Calculated properties

With WC, we obtain for MnMg₃N₃ in P3 a calculated largest energy gap near the Fermi level of 0.433 eV and a calculated gap between the highest occupied and lowest unoccupied levels of 0.433 eV.
With HSE06 hybrid DFT, we obtain for Rh₂NiFe₇Ta₂ in P2₁ (pair in the middle configuration) an electronic DOS in a window of about ±0.4 eV centered on the Fermi energy of 0.525 states/eV per atom, a DOS spin polarization near EF of -33.03 %, a total magnetic moment per cell of 39.57 μB and a maximum spin magnetic moment on a single atom of 2.977 μB.
With HSE06 hybrid DFT, we obtain for a Cd substitutional on Pd in SnPdBaSi₂ in I4mm (on 1 of 5 sublattice sites) an electronic DOS in a window of about ±0.4 eV centered on the Fermi energy of 0.268 states/eV per atom.
Calculations on the (100) face of SnPd₂U₂ in P4/mbm (3.7 Å thick film) with GAM yield an electronic DOS in a window of about ±0.2 eV centered on the Fermi energy of 1.975 states/eV per atom, a DOS spin polarization near EF of 69.20 % and a maximum spin magnetic moment on a single atom of 2.935 μB.
With mBEEF, we obtain for a neutral Y-on-Ir antisite in Y2IrRh in P4/mmm (32-atom cell, from the pure elements) (remark: doubtful: it includes the strain energy of another functional's geometry) an E_f of 2.57 eV.
With HSE06 hybrid DFT, we obtain for the (101̄0) face of In₄Rh₂IrBa in R3̄m (3.9 Å thick film) an electron work function of 3.69 eV.
Calculations on MnNb₅ in P4/mmm with r2SCAN meta-GGA yield an average volume per atom of 16.7 A^3/atom.
Calculations on Sb substituting for Ta (site 1 of 3) in Ta2S3 in P6322 (1 in 24) with r2SCAN meta-GGA yield a substitution energy E_sub of 4.35 eV.